{"compound": "AlN(0001):H", "system": "reaction Mg(C5H5)2(g) + H* → MgC5H5* + C5H6(g) (exchange with a surface group; the molecule's C atom bonds to the surface group's H atom, and the rest of the molecule stays on the surface) at a surface Al atom, H adatoms at 0.75 per surface atom, 1.00 nm² cell", "method": "RPBE//r2SCAN+rVV10", "remark": "not checked against measurements", "transition-state energy relative to an intermediate [eV]": 1.93, "transition-state energy relative to the separated reactants [eV]": 1.58}
{"compound": "C adsorbed on the Al/Ni-terminated (110) surface of NiAl with 10.7 preadsorbed O atoms per nm²", "system": "periodic surface cell of 0.94 square nanometres", "method": "r2SCAN+rVV10//rev-vdW-DF2", "remark": "the same calculation in rev-vdW-DF2 missed its lab check on clean surfaces; the surface itself rearranges", "ΔE_form (ref. CH4(g) and H2(g)) [eV]": 2.42, "adsorption energy relative to that on the clean surface (positive = destabilized) [eV]": 0.34}
{"compound": "the reaction CH2CH* + O* → C2H2* + OH* on Ir(211)", "method": "RPBE//rev-vdW-DF2", "barrier height from the separately adsorbed reactants [eV]": 2.32}
{"compound": "CCHCCHCHCC* on Ru(10-11)", "method": "optB88-vdW//rev-vdW-DF2", "remark": "the same calculation in rev-vdW-DF2 missed its lab check", "ΔE_form (ref. CH4(g) and H2(g)) [eV]": 6.37}